Calculated properties

formula & case & functional & remark & C 1s core ionization energy (relative to the vacuum level of the surface with no adsorbate, calibrated using one experimental peak) [eV] \\
\hline
hydroxylated α-Al2O3(0001) slab carrying 15.3 bridging OH groups per square nanometer of surface & C atom (in a molecule with no bond to the surface; bonded to 2 H and 2 C) of intact adsorbed (2,4-dimethylpentadienyl)(ethylcyclopentadienyl)ruthenium, θ = 0.73 nm⁻² & r²SCAN ΔSCF on r²SCAN+rVV10 geometries & its lab check passed, but had no case like this & 289.74 \\
hydroxylated m-HfO2(001) slab with 7.6 bridge-bonded OH per nm² of surface & C atom (bonded to 2 H, O and C) of intact adsorbed EtOH, θ = 0.95 nm⁻² & r²SCAN ΔSCF on r²SCAN+rVV10 geometries & its lab check passed, but had no case like this & 292.12 \\
α-cristobalite SiO2(101) with 4.9 Q³ silanols/nm² & C atom (in C8H17N2Ni; bonded to 2 N and C) of the adsorbed product of the step O-H* + Ni(iPr-amd)2 → O-Ni(iPr-amd)* + HiPr-amd (iPr-amd = N,N'-diisopropylacetamidinato), θ = 0.61 nm⁻² & HSE06 ΔSCF on r²SCAN+rVV10 geometries & its lab check passed, but had no case like this; the product may have lower forms; less sure, as electrons probably drifted into a level that the hole pulls down & 292.68 \\